| formula | space group | case | functional | remark | quadrupole coupling eQVzz/h of ⁹¹Zr [MHz] | net spin on the atom (in its Voronoi cell) [electrons] |
|---|---|---|---|---|---|---|
| monoclinic ZrO2 | P2_1/c | Ta_Zr–Al_Zr pair, charge +1, spin 1/2, about C1 symmetry, nucleus: Zr with 7 O at 2.04 to 2.31 Å, 2.31 Å from the atom with the most spin | DD-PBE0 on HSE06 geometries | a lower, rearranged state exists | -36.8 | -0.012 |